Calculated properties

Task: estimate the rev-vdW-DF2 result for Al substituting for Si (4-fold site) in Au4MgBa2Si3 (P-4m2, #115) (sublattice concentration 1/12).
Answer: electronic density of states near the Fermi level (within about 0.4 eV) 0.434 states/eV per atom

Q: What does HSE06 give for a neutral In-on-Hf antisite (next to 2 Hf, 2 In and 10 Zn) in Hf2Zn3In (Fmmm) (36-atom cell)?
A: The electronic density of states near the Fermi level (within about 0.4 eV) is 0.352 states/eV per atom.

Experimentally, TiSe2 (P-3m1) has a = 3.54, c = 6.01 Å (1T).
Q: What does r²SCAN+D3(BJ) give for 1T-TiSe2 (P-3m1)?
A: The lattice parameter along the a axis is 3.534 angstrom and the cell parameter along the c axis is 6.048 angstrom.

Q: What does TM give for the neutral Cr vacancy in CrNaCs2F6 (Fm-3m, #225) (supercell of 40 atoms)?
A: The computed largest spacing between adjacent energy levels near the Fermi level is 2.176 eV and the computed HOMO-LUMO gap is 0.000 eV.

Q: What does PBEsol give for PdBaO3 (C2/m, #12) (remark: without LO-TO splitting)?
A: The highest phonon wavenumber at q = 0 (without LO–TO splitting) is 589 1/cm.

Task: estimate the r2SCAN result for the (010) facet of Ti2Hf3C2N3 (Imm2, #44) (8.9 Å thick film) (remark: doubtful).
Answer: electronic density of states near the Fermi level (within about 0.2 eV) 0.233 states/eV per atom

Task: estimate the r2SCAN result for the neutral Zn vacancy in AlZnPd4Zr2 (P-3m1, #164) (supercell of 72 atoms).
Answer: electronic density of states near the Fermi level (within about 0.4 eV) 0.538 states/eV per atom

Task: estimate the r2SCAN result for the (11-20) facet of HfSrP2 (R3m, #160) (11.5 Å thick film).
Answer: average nearest-neighbour interatomic distance 2.639 angstrom, separation of the film's two opposite outermost atomic planes 10.31 angstrom and minimum atomic pair distance r_min 2.450 angstrom

Q: What does PBEsol give for Fe substituting for Ni (next to 4 Cu and 8 Ni) in CuNi3 (C2/m, #12) (sublattice concentration 1/27)?
A: The lattice parameter along the a axis is 8.170 angstrom, the unit-cell parameter b is 2.462 angstrom, the cell parameter along the c axis is 4.284 angstrom, the mean dopant-site bond length (CN = 12) is 2.464 angstrom and the relative change in volume per atom is 0.250 %.

Task: estimate the LDA result for Zn2SrF6 (C2/m, #12).
Answer: CBM effective mass 0.52 m_0

Task: estimate the PET-OMat-S (machine-learned potential) result for the neutral La vacancy (next to 2 P, 1 Sn and 3 Te) in SnLa4PTe2 (P2/m, #10) (32-atom supercell, referenced to the pure elements).
Answer: formation energy 3.41 eV

Task: estimate the PBEsol result for Ir substituting for Mo in D019 Co3Mo (sublattice concentration 1/6).
Answer: electronic density of states near the Fermi level (within about 0.4 eV) 1.076 states/eV per atom, spin polarization P close to the Fermi level 3.35 %, total magnetic moment per cell 7.323 μB and highest spin moment of any atom 0.513 μB

Q: What does r2SCAN give for the (110) facet of FeB-type zirconium monogermanide (3.4 Å thick film)?
A: The electronic density of states near the Fermi level (within about 0.2 eV) is 0.777 states/eV per atom.

Task: estimate the r2SCAN result for CdSrRaSb2 (Cmc21, #36).
Answer: computed bandgap 0.81 eV

Task: estimate the MEAM (force field) result for Co8V (I4/mmm, #139) (remark: without LO-TO splitting).
Answer: highest phonon wavenumber at q = 0 (without LO–TO splitting) 243 1/cm

Task: estimate the vdW-DF2 result for I substituting for Te (6-fold site) in GeAs2Te4 (R-3m, #166) (sublattice concentration 1/16) (remark: doubtful: it includes the strain energy of another functional's geometry).
Answer: energy of substitution -0.72 eV

Task: estimate the r2SCAN result for SnPb2S2Se (P-3m1, #164).
Answer: mean atomic volume 26.8 A^3/atom

Task: estimate the r²SCAN+SOC result for Sb substituting for Sn (next to 2 Ge and 2 Sn) in Si2GeSn (Pmm2, #25) (sublattice concentration 1/8).
Answer: electronic density of states near the Fermi level (within about 0.4 eV) 0.184 states/eV per atom

Q: What does vdW-DF3-opt1 give for the (101) facet of IrCr (P4/mmm, #123) (8.6 Å thick film)?
A: The surface energy σ is 2.78 J/m².

Task: estimate the HISS result for the (001) facet of Al2Cr (I41/amd, #141) (11.5 Å thick film).
Answer: workfunction 4.49 eV

Task: estimate the r2SCAN result for Cl substituting for Te (3-fold site) in a sheet of arsenic tritelluride (doped with 16.7% chlorine) (remark: doubtful).
Answer: relative change in area per atom 3.172 %

Task: estimate the LDA result for the (110) facet of SnAg4Sb (P4/mmm, #123) (10.5 Å thick film).
Answer: workfunction 4.72 eV

Q: What does SCAN+rVV10 give for the neutral Pt vacancy (site 2 of 3) in Pt3TiSSe7 (Cm, #8) (24-atom supercell, referenced to the pure elements) (remark: doubtful: it includes the strain energy of another functional's geometry)?
A: The formation energy is 3.41 eV.

Q: What does r2SCAN give for In3BP4 (Pmm2, #25)?
A: The mean atomic volume is 21.6 A^3/atom.

Q: What does HSE06 give for the (100) facet of In3PAs2 (Imm2, #44) (8.5 Å thick film)?
A: The EA is 3.73 eV.

Task: estimate the r2SCAN result for Nb3S (C2).
Answer: lattice parameter along the a axis 11.43 angstrom, unit-cell parameter b 10.34 angstrom and cell parameter along the c axis 4.874 angstrom

Task: estimate the vdW-DF2 result for neutral interstitial Al in Al4Ag3 (R3, #146) (supercell of 28 atoms).
Answer: electronic density of states near the Fermi level (within about 0.4 eV) 0.326 states/eV per atom

Q: What does LDA give for the (11-20) surface of Ti2GeN (R-3m) (4.5 Å film)?
A: The computed bandgap is 0.00 eV.

Q: What does PBEsol+DMFT give for Mn substituting for Sn in Sn2Ir (Fm-3m, #225) (sublattice concentration 1/16)?
A: The maximum PM-phase persistent d-shell moment is 3.824 μB and the largest equal-time local magnetic moment of any d shell is 3.937 μB.

Q: What does PBEsol give for the (11-20) facet of Cu4AgNi (P-3m1, #164) (7.8 Å thick film)?
A: The electronic density of states near the Fermi level (within about 0.2 eV) is 0.516 states/eV per atom and the spin polarization P close to the Fermi level is -19.82 %.

Q: What does r²SCAN+D3(BJ) give for a two-dimensional crystal of tetragonal bismuth chloride oxide (layer count 1)?
A: The formation energy is -1.42 eV/atom.

Task: estimate the r2SCAN result for the (100) facet of Zn4Ni2Y (I4/mmm, #139) (9.5 Å thick film).
Answer: electronic density of states near the Fermi level (within about 0.2 eV) 0.498 states/eV per atom